{"formula": "4H-SiC", "sg": "P63mc", "case": "interstitial N next to interstitial N, 4H polytype, charge +1, spin 1/2, about C1 symmetry, nucleus: C with 4 Si at 1.79 to 1.90 Å, 2.81 Å from the atom with the most spin", "xc": "HSE06", "remark": "this charge is never the stable one", "isotropic ¹³C hyperfine coupling constant [MHz]": 17.9, "anisotropic ¹³C HFC A_aniso (A∥ = A_iso + 2A_aniso) [MHz]": 3.72, "integrated spin magnetization in the atom's Voronoi volume [electrons]": 0.032, "site-projected net spin of s character (PAW sphere) [electrons]": 0.003, "site-projected net spin of p character (PAW sphere) [electrons]": 0.019}